First-principles data

Formula; Space group; System; Method; Remark; Result; measured
TaSiC2; R3m, No. 160; -; PBEsol; -; "elastic stiffness coefficient c13 110.0 GPa; elastic stiffness coefficient c33 398.9 GPa; elastic stiffness coefficient c44 49.25 GPa; ν_VRH 0.309; isotropic aggregate VP 6.466 km s⁻¹; S-wave velocity of the polycrystalline material 3.400 km s⁻¹"; -
K4Br3Cl; Im-3m; -; PBEsol; -; "isotropic aggregate VP 3.281 km s⁻¹; S-wave velocity of the polycrystalline material 1.822 km s⁻¹; θD from the mean sound velocity 195.5 K"; -
Mg4AgAu3; Im-3m, No. 229; -; EAM (force field); -; cell volume per atom 19 A^3/atom; -
LiCa2Tl; Fm-3m; Zn substituting for Tl, 1 in 8; r2SCAN; doubtful: it includes the strain energy of another functional's geometry; substitution energy E_sub 1.1 eV; -
vanadium (V); Im-3m, No. 229; (110) surface plane, 4.2 Å thick; r2SCAN; -; density of states within about 0.2 eV of the Fermi energy 1.610 states/eV per atom; -
HZO (HfZrO4); P-4m2, No. 115; -; GW (G₀W₀@PBEsol); -; computed energy gap 6.0 eV; -
Pt; Fm-3m; (001) surface, 6.0 Å film; LDA; doubtful: it includes the strain energy of another functional's geometry; surface energy γ 2.5 J m⁻²; Pt (Fm-3m): mean surface energy = 2.28 J/m² (polycrystal)
GdRuPdSi2(100) surface; I-4m2, No. 119; 8.2 Å thick; r2SCAN; -; "spin polarization near the Fermi level 14.27 %; maximum spin magnetic moment on a single atom 7.134 Bohr magnetons"; -
TaNbW2Se8; Pmm2, No. 25; -; LDA; -; density of states within about 0.4 eV of the Fermi energy 0.359 states/eV per atom; -
lithium hexafluorozirconate (Li2ZrF6); P-31m, No. 162; neutral Cu interstitial (Cu_{i}), 27-atom supercell, elemental reference states; PBE; doubtful: it includes the strain energy of another functional's geometry; formation enthalpy 5.3 eV; -
GaAlAs2; Cm; -; AM05; doubtful: it includes the strain energy of another functional's geometry; formation energy -0.4 eV atom⁻¹; -
In3As2Sb(11-20) surface; P3m1, No. 156; 8.8 Å thick; HSE03; -; computed minimum direct band gap 1.233 eV; -
Fe4Si3Ge; R3, No. 146; -; r2SCAN; -; "lattice constant a 6.277 Å; c-axis length 7.754 Å"; -
K3GaP2(110) surface; C2/c, No. 15; 14.6 Å thick; PBE; -; "avg. NN distance rNN 2.717 Å; z_max − z_min of the slab's atomic positions 11.76 Å; minimum atomic pair distance r_min 2.164 Å"; -
MgCuAs(001) surface; P4/nmm, No. 129; 6.3 Å thick; PBE; doubtful; density of states within about 0.2 eV of the Fermi energy 0.064 states/eV per atom; -
Ga2AlAs3; Cm, No. 8; neutral As antisite on the Al site (As_{Al}), 30-atom supercell, elemental reference states; PET-OMAD-S (machine-learned potential); -; formation enthalpy 2.1 eV; -